Simulation summary

NaCu₄Sb in F4̄3m, face: (1 0 0); a learned potential, on slabs that it relaxed and DFT didn't; mean surface energy γ of the equilibrium morphology (slabs relaxed by ML force field, not by DFT) 1.14 J m-2; percentage area of the dominant form in the equilibrium habit, from slabs optimised with a machine-learned interatomic potential and not DFT 46 %; flatness of the Wulff polyhedron based on surface slabs relaxed only with a machine-learned force field 1; Wulff shape elongation (MLIP-relaxed slabs, no DFT relaxation) 1; sphericity of the equilibrium crystal shape from slabs relaxed with a machine-learning potential rather than DFT 0.98; area fraction of {100} facets in the Wulff shape (MLIP-relaxed slabs, no DFT relaxation) 20 %
SnO2 in Pnma; r2SCAN+rVV10; theoretical E_gap 2.19 eV; vs observed: SnO2 (phase not stated): band gap = 3.5 eV (approximate value, undoped n-type)
Zr5Ge2 in C2/c, (30-1) surface; r²SCAN; surface energy 1.80 J m-2
NiIr₄ in I4/m; r²SCAN; mean formation energy of a set of vacancies 1.81 eV
kesterite-type copper zinc silicon selenide; HSE; formation energy -0.56 eV per atom
WMnFeAl in F4̄3m, neutral iron vacancy; r²SCAN; total magnetic moment change ΔM upon vacancy formation 0.00 μ_B
Sr₃SbI₃(100) slab in I4₁32; r²SCAN; VBM depth below vacuum 4.15 eV
ZrAuZn(0001) slab in P6₃/mmc; r²SCAN; E_vac − EF 3.35 eV
Ba₈Bi₈HCl₃₉ in P2; HSEsol; theoretical energy gap including spin-orbit interaction 2.11 eV; D_calc 3.44 g/cm^3; energy above the convex hull of competing phases 93 meV per atom
cubic dizirconium carbide; r²SCAN; incompressibility 133 GPa
Li₁₀ZnGeSi₄Te₄Se₁₂ in C2; derived from HSE06, and from the study of doping limits (r2SCAN+rVV10, against HSE06's band edges); energy difference between the n-type and p-type doping limits 0.48 eV
Ag2SiTe2Se in Cmc21; the study of doping limits (r2SCAN+rVV10, against HSE06's band edges); n-type doping limit below the conduction band minimum 0.73 eV; p-type doping limit above the VBM -0.08 eV; larger of the n-type and p-type doping limits 0.73 eV
Ca2PdC6 in P-3m1; r²SCAN; incompressibility 109 GPa
EuBr₂ (europous bromide) in Pa3̄; r2SCAN+rVV10; D_calc 5.11 g/cm^3; energy above the convex hull of competing phases 57 meV per atom; cohesion energy 4.05 eV per atom; vs observed: EuBr2 (P4/n): density = 5.44 g/cm³
Ca₂La₂AlSi₃(001) slab in Imm2; GGA-PBEsol; surface energy 0.65 J m-2
Pd₂AgHg in P4/mmm; r²SCAN; total magnetic moment per atom 0.00 μB per atom